Simulation summary

O dangling bond (backed by three Hf) near the interface of amorphous HfO$_{2}$ on monolayer MoS$_{2}$, 1.4 Å into the amorphous HfO2 from interface 2, total charge +1, reaction: O-H + H on an anion → bare O + H2 by HSE06+D3(BJ) (remark: one path at one site in one model; not checked against measurements) -> energy of the initial state relative to the neutral dangling bond alone, H2 in the gas and a hole at the valence edge of monolayer MoS2 -5.57 eV